ordered ScPd$_{2}$Ge$_{0.5}$Si$_{0.5}$ (Amm2, orthorhombic)
functional: r²SCAN
states at the Fermi level: 0.39 per eV per atom